Computed values

Compound, Space group, Method, Bulk modulus K [GPa]
Na2PtO2, No. 71, r²SCAN, 79